First-principles data

r²SCAN predicts that P-segregated Ru(0001)/α-quartz SiO₂(0001) coincidence interface, O-terminated (optimal segregation site, A = 0.82 nm² per solute, coincidence lattice of 13:4 surface meshes, azimuthal rotation 13.9°, SiO₂ strained by -0.9% and -0.9%) (remark: an idealized interface, with no sites tried inside the SiO2) has a shortest P-O distance from the solute of 1.58 Å, a net Bader charge of the P solute of 1.69 e and a Voronoi polyhedral volume of the P solute atom of 10.6 Å³.